r2SCAN predicts that Ca6Au5 (Immm, no. 71) has a calcium 3d density of states at the Fermi energy per eV per calcium atom of 0.72 and a gold 5d density of states at the Fermi energy per eV per gold atom of 0.046.

r2SCAN predicts that VMnPd3 (C2/c, no. 15) has a vanadium 3d density of states at the Fermi energy per eV per vanadium atom of 1.31, a manganese 3d density of states at the Fermi energy per eV per manganese atom of 0.24 and a palladium 4d density of states at the Fermi energy per eV per palladium atom of 0.25.